First-principles data

Crystal & Symmetry & Theory & Result \\
\hline
triclinic MnAu$_{2}$F$_{8}$ & P-1, No. 2 & r2SCAN+U+rVV10 & largest magnetic moment from the spin density integrated over an atomic sphere 3.16 μB \\
monoclinic Rb$_{2}$ThPuTe$_{4}$ & P2/m, No. 10 & r2SCAN+rVV10 & largest magnetic moment from the spin density integrated over an atomic sphere 5.34 μB \\
tetragonal NpO$_{2}$Br$_{2}$ & I4/mmm, No. 139 & r2SCAN+rVV10 & largest magnetic moment from the spin density integrated over an atomic sphere 1.14 μB \\
monoclinic Tl$_{2}$TcBr$_{4}$Cl$_{2}$ & C2/m, No. 12 & r2SCAN+rVV10 & largest magnetic moment from the spin density integrated over an atomic sphere 2.02 μB \\
tetragonal MgCo$_{4}$P$_{2}$ & P4$_{2}$/mnm, No. 136 & DFT-r2SCAN & largest magnetic moment from the spin density integrated over an atomic sphere 0.80 μB; average spin splitting in the highest 1 eV of occupied states 0.018 eV; mean spin-splitting energy over the first 1 eV of the unoccupied bands 0.033 eV; maximum spin polarisation of the current 0.0 %; energy difference E$_{non}$-AM − E$_{AM}$ between the most stable non-altermagnetic and altermagnetic orders 7.4 meV per magnetic atom \\
tetragonal FeNi$_{4}$Zn$_{5}$ & P4/mmm, No. 123 & DFT-r2SCAN & largest magnetic moment from the spin density integrated over an atomic sphere 2.81 μB \\
hexagonal MoBr$_{3}$ & P6$_{3}$/mcm, No. 193 & r2SCAN+U+rVV10 & largest magnetic moment from the spin density integrated over an atomic sphere 2.25 μB; average spin splitting in the highest 1 eV of occupied states 0.021 eV; mean spin-splitting energy over the first 1 eV of the unoccupied bands 0.047 eV; energy difference E$_{non}$-AM − E$_{AM}$ between the most stable non-altermagnetic and altermagnetic orders 0.6 meV per magnetic atom \\
Sr2AlRuO6 & R-3m & DFT-r2SCAN & largest magnetic moment from the spin density integrated over an atomic sphere 1.44 μB \\
orthorhombic Gd$_{3}$Co & Pnma, No. 62 & DFT-r2SCAN & largest magnetic moment from the spin density integrated over an atomic sphere 7.27 μB; energy difference E$_{non}$-AM − E$_{AM}$ between the most stable non-altermagnetic and altermagnetic orders -23 meV per magnetic atom \\
Sc4Ga3 & R-3 & DFT-r2SCAN & largest magnetic moment from the spin density integrated over an atomic sphere 0.53 μB \\
Sc5Co2Bi & I4/mcm & DFT-r2SCAN & largest magnetic moment from the spin density integrated over an atomic sphere 0.90 μB \\
Sc8In & I4/mmm & DFT-r2SCAN & largest magnetic moment from the spin density integrated over an atomic sphere 0.41 μB; energy difference E$_{non}$-AM − E$_{AM}$ between the most stable non-altermagnetic and altermagnetic orders -12 meV per magnetic atom \\
rhombohedral AgV$_{2}$(PO$_{4}$)$_{3}$ & R-3c, No. 167 & r2SCAN+U & largest magnetic moment from the spin density integrated over an atomic sphere 0.83 μB; average spin splitting in the highest 1 eV of occupied states 0.004 eV; mean spin-splitting energy over the first 1 eV of the unoccupied bands 0.009 eV; energy difference E$_{non}$-AM − E$_{AM}$ between the most stable non-altermagnetic and altermagnetic orders 0.5 meV per magnetic atom \\
rhombohedral LiSr$_{3}$TcO$_{6}$ & R-3c, No. 167 & DFT-r2SCAN & largest magnetic moment from the spin density integrated over an atomic sphere 1.07 μB; energy difference E$_{non}$-AM − E$_{AM}$ between the most stable non-altermagnetic and altermagnetic orders -12 meV per magnetic atom \\
cubic Rb$_{4}$Pa$_{3}$NpO$_{12}$ & Im-3m, No. 229 & DFT-r2SCAN & largest magnetic moment from the spin density integrated over an atomic sphere 1.83 μB \\
tetragonal Nb$_{2}$FeAu & P4/mmm, No. 123 & DFT-r2SCAN & largest magnetic moment from the spin density integrated over an atomic sphere 2.10 μB \\
monoclinic LiAc$_{3}$Cr$_{2}$O$_{9}$ & C2, No. 5 & r2SCAN+U & largest magnetic moment from the spin density integrated over an atomic sphere 1.59 μB \\
orthorhombic CuUSn$_{2}$S$_{5}$ & Cmc2$_{1}$, No. 36 & r2SCAN+rVV10 & largest magnetic moment from the spin density integrated over an atomic sphere 1.26 μB; energy difference E$_{non}$-AM − E$_{AM}$ between the most stable non-altermagnetic and altermagnetic orders -6.2 meV per magnetic atom \\
GdRh3C & Pm-3m & DFT-r2SCAN & largest magnetic moment from the spin density integrated over an atomic sphere 7.02 μB \\
ZrTiAl & Cmcm & DFT-r2SCAN & largest magnetic moment from the spin density integrated over an atomic sphere 0.44 μB \\
monoclinic Co$_{2}$P$_{2}$O$_{7}$ & C2/c, No. 15 & r2SCAN+U & largest magnetic moment from the spin density integrated over an atomic sphere 2.58 μB; average spin splitting in the highest 1 eV of occupied states 0.041 eV; mean spin-splitting energy over the first 1 eV of the unoccupied bands 0.034 eV; energy difference E$_{non}$-AM − E$_{AM}$ between the most stable non-altermagnetic and altermagnetic orders 0.9 meV per magnetic atom \\
monoclinic RbFe$_{3}$P$_{3}$O$_{8}$F$_{6}$ & C2/c, No. 15 & r2SCAN+U & largest magnetic moment from the spin density integrated over an atomic sphere 3.45 μB; average spin splitting in the highest 1 eV of occupied states 0.005 eV; mean spin-splitting energy over the first 1 eV of the unoccupied bands 0.010 eV; energy difference E$_{non}$-AM − E$_{AM}$ between the most stable non-altermagnetic and altermagnetic orders 0.1 meV per magnetic atom \\
monoclinic MnFeCo$_{2}$Ga$_{4}$ & C2/m, No. 12 & DFT-r2SCAN & largest magnetic moment from the spin density integrated over an atomic sphere 3.38 μB \\
EuTiO3 & Pm-3m & DFT-r2SCAN & largest magnetic moment from the spin density integrated over an atomic sphere 6.68 μB \\